AlCo (Pnma, #62) | EAM (force field) (remark: doubtful: it relaxed to a cell whose proportions differ from the given one's by over 8%) | volume: 13.4 Å³ per atom